Simulation summary

(0001) α-quartz silicon dioxide surface, 9.1 Å thick film / r²SCAN0+D4 / E$_{vac}$ − E$_{VBM}$ 10.27 eV [expt.: SiO2 (amorphous): ionisation energy 9.4 eV]
corundum-type In2O3 [R-3c], (10-11) surface, 9.1 Å film / PBEsol / E$_{vac}$ − E$_{VBM}$ 6.56 eV [expt.: In2O3 (Ia-3): ionisation energy 8.15 eV]
(0001) rhombohedral GaInO$_3$ surface [R$\bar{3}$], 18.8 Å thick film / PBE+D3(BJ) / E$_{vac}$ − E$_{VBM}$ 6.27 eV
Ti3SnS8 [P-3m1], sheet, 2 layers / r²SCAN+rVV10 / E$_{vac}$ − E$_{VBM}$ 6.38 eV
(110) chalcopyrite silver indium ditelluride surface, 4.5 Å thick film / PBE / E$_{vac}$ − E$_{VBM}$ 5.38 eV
(11$\bar{2}$0) rhombohedral AlInO$_3$ surface [R3c], 5.2 Å thick film / PBEsol / E$_{vac}$ − E$_{VBM}$ 6.46 eV
(100) orthorhombic Sr$_2$Li$_2$CTe surface [Pmn2$_1$], 8.2 Å thick film / LDA / E$_{vac}$ − E$_{VBM}$ 2.71 eV
(110) cubic dimagnesium stannide surface, 14.3 Å thick film / PBEsol / E$_{vac}$ − E$_{VBM}$ 3.78 eV
(100) orthorhombic Si$_2$CN$_4$ surface [Aea2], 11.0 Å thick film / LDA / E$_{vac}$ − E$_{VBM}$ 6.87 eV
InSb$_2$Se$_4$Br, two-dimensional (2D) nanosheet / rev-vdW-DF2 / E$_{vac}$ − E$_{VBM}$ 5.76 eV
CaBGeP, slab cut parallel to the (100) plane, ~8 Å thick, indexed on the ordered crystal's axes, outermost Ge replaced by Zr / PBEsol / E$_{vac}$ − E$_{VBM}$ 3.28 eV
(10$\bar{1}$0) trigonal AlGa$_5$N$_6$ surface [P31m], 9.5 Å thick film / HSE06@PBE / E$_{vac}$ − E$_{VBM}$ 6.80 eV
BN (boron nitride), Si substitutional on B in a sheet, dopant: Si, 6.25% / PBEsol / E$_{vac}$ − E$_{VBM}$ 4.52 eV
monoclinic AgP$_2$SbSe$_6$ [C2], two-dimensional (2D) nanosheet, 2 monolayers / HSE06@PBE / E$_{vac}$ − E$_{VBM}$ 5.73 eV
orthorhombic Ta$_2$O$_5$ (tantalum(V) oxide) [Cmmm], (010) slab, 19.7 Å thick film / PBEsol / E$_{vac}$ − E$_{VBM}$ 5.67 eV
(010) orthorhombic Al$_2$GaPAs$_2$ surface [Imm2], 6.0 Å thick film / PBE+D3(BJ) / E$_{vac}$ − E$_{VBM}$ 5.33 eV
CaMgH4 [P21/m], (100) surface, 17.3 Å film / SCAN / E$_{vac}$ − E$_{VBM}$ 6.16 eV
(010) orthorhombic ordered Si$_{0.25}$Ge$_{0.75}$ surface [Imm2], 19.6 Å slab, dangling bonds saturated with H / HSE06 / E$_{vac}$ − E$_{VBM}$ 4.58 eV
(11$\bar{2}$0) monoclinic ordered Ga$_{0.8}$Al$_{0.2}$As surface [Cm], 8.1 Å thick film / HSE06@PBE / E$_{vac}$ − E$_{VBM}$ 5.40 eV
(100) β-gallia surface [C2/m], 6.0 Å thick film / LDA / E$_{vac}$ − E$_{VBM}$ 7.41 eV
(0001) β-trisilicon tetranitride surface, 7.3 Å thick film / r2SCAN / E$_{vac}$ − E$_{VBM}$ 6.01 eV
(010) monoclinic ordered Sc$_{0.75}$Al$_{0.25}$N surface [C2/m], 7.7 Å thick film / PBEsol / E$_{vac}$ − E$_{VBM}$ 3.49 eV
trigonal LuF$_3$ (lutetium trifluoride) [P$\bar{3}$m1], (10$\bar{1}$0) slab, 10.1 Å thick film / PBEsol / E$_{vac}$ − E$_{VBM}$ 8.60 eV
SnGeSSe [Pm], sheet, 1 layer / LDA (remark: doubtful) / E$_{vac}$ − E$_{VBM}$ 4.65 eV
(11$\bar{2}$0) rhombohedral SnPbSSe surface [R3m], 8.4 Å thick film / rev-vdW-DF2 / E$_{vac}$ − E$_{VBM}$ 4.65 eV
(11$\bar{2}$0) trigonal In$_3$P$_2$As surface [P3m1], 6.3 Å thick film / PBE / E$_{vac}$ − E$_{VBM}$ 5.01 eV
CsCl, (110) film, about 14 Å thick / PBE0+D3(BJ)-ATM / E$_{vac}$ − E$_{VBM}$ 6.70 eV
zinc-blende AlAs [F-43m], (110) surface, 10.1 Å film / PBEsol / E$_{vac}$ − E$_{VBM}$ 5.39 eV [expt.: AlAs (F-43m): ionisation energy 6 eV]
monoclinic HfSSe [C2/m], two-dimensional (2D) nanosheet, 2 monolayers / LDA / E$_{vac}$ − E$_{VBM}$ 5.87 eV
(001) monoclinic dilithium carbonate surface, 5.8 Å thick film / PBE0@PBE / E$_{vac}$ − E$_{VBM}$ 7.83 eV
marcasite-type FeP2 [Pnnm], (010) surface, 16.9 Å film / r²SCAN+rVV10 (remark: doubtful) / E$_{vac}$ − E$_{VBM}$ 5.49 eV
(11$\bar{2}$0) trigonal ordered MgS$_{0.5}$Se$_{0.5}$ surface [P3m1], 8.3 Å thick film / PBE+D3(BJ) / E$_{vac}$ − E$_{VBM}$ 6.39 eV